At the r2SCAN ΔSCF on r2SCAN+rVV10 geometries level, a C atom (in C4H11O2Si; bonded to 2 H and 2 C) of the adsorbed product of the step O-Si(nPr)(OMe)2* + H2O → O-Si(nPr)(OH)(OMe)* + MeOH (earlier: Si(nPr)(OMe)3 binds at O-H and loses OMe as MeOH) on SiO2(101) (α-cristobalite, single SiOH: 4.9 nm⁻²) (θ = 0.61 nm⁻²) (remark: not checked against measurements; the product may have lower forms) shows a core-level C 1s binding-energy shift (relative to C bonded to 2 H and 2 C in gaseous Si(nPr)(OMe)3) of -0.18 eV, an initial-state part of the C 1s shift (relative to C bonded to 2 H and 2 C in gaseous Si(nPr)(OMe)3) of 0.40 eV and a final-state (screening) part of the C 1s shift (relative to C bonded to 2 H and 2 C in gaseous Si(nPr)(OMe)3) of -0.58 eV.